DFT results

* In0.0625Al0.9375As0.625P0.375/Ga0.0625Al0.9375As heterostructure, (001) orientation, at the in-plane lattice constant of Ga0.0625Al0.9375As: HSE06+SOC CBO (Ga0.0625Al0.9375As − In0.0625Al0.9375As0.625P0.375) 0.158 eV, VBO (In0.0625Al0.9375As0.625P0.375 − Ga0.0625Al0.9375As) -0.126 eV, calculated E_g(In0.0625Al0.9375As0.625P0.375) 1.958 eV, calculated E_g(Ga0.0625Al0.9375As) 1.990 eV